| Crystal | System | Functional | Remark | Result |
|---|---|---|---|---|
| aqueous-phase Si–O bond scission in the SiO2 cluster model Si(OH)3-OSiH3 by HF in the presence of H3PO4 | 3 further explicit waters, etchant at 1 mol/L, its parts already together, associative path | ωB97M-V/C-PCM//B3LYP-D4 | this method missed its lab check | Gibbs free energy of the second intermediate (adduct) relative to the separated reactants at 25 °C 26.3 kJ/mol |
| the aqueous cleavage of the Si-N bond of Si(NHSiH3)2(OH)-NHSiH3 (a cluster model of silicon nitride) by HF2⁻ | 3 further explicit waters, etchant at 1 mol/L, associative path | r²SCAN-D4/SMD//B3LYP-D4 | this method missed its lab check | Gibbs free energy of the second intermediate (adduct) relative to the separated reactants at 25 °C -5.5 kJ/mol; free energy of adduct intermediate IM3 with respect to the isolated reactants at 25 °C -8.2 kJ/mol |
| H3PO4-induced splitting of SiF3-OSi(OH)F2 (SiO2 model cluster) at its Si–O bond under aqueous conditions | 3 further explicit waters, etchant at 1 mol/L, associative path | ωB97M-V/C-PCM//B3LYP-D4 | this method missed its lab check | Gibbs free energy of the second intermediate (adduct) relative to the separated reactants at 25 °C 10.3 kJ/mol; free energy of the product complex with respect to the isolated reactants at 25 °C 23.3 kJ/mol |